First-principles data

- amorphous Si4O5N2, one NO molecule, at one cell's lowest site, centred 2.69 Å from the nearest atom of the undisturbed glass, closest contact N to O 2.72 Å: r2SCAN on r2SCAN+rVV10 geometries (remark: not checked against measurements; a learned potential made the glass; the search can miss sites where the gas takes an electron or reacts) ΔE_sol (free gas → dissolved state, negative if exothermic) -0.01 eV
- cubic Ta [Im-3m, No. 229], self-supporting film (orientation (110), thickness 1.17 nm), 5 atomic planes, ordered array of 6.5 N adatoms per nm² on the upper surface, at 300 K, current flow in the [1-1-1] direction: r2SCAN (remark: not checked against measurements) conductance per unit width in the ballistic limit (Fermi energy shifted by -0.2 eV) 16.0 G₀/nm, conductance per unit width in the ballistic limit (Fermi energy shifted by -0.1 eV) 15.3 G₀/nm, conductance per unit width in the ballistic limit (Fermi energy shifted by +0.1 eV) 14.6 G₀/nm, conductance per unit width in the ballistic limit (Fermi energy shifted by +0.2 eV) 14.7 G₀/nm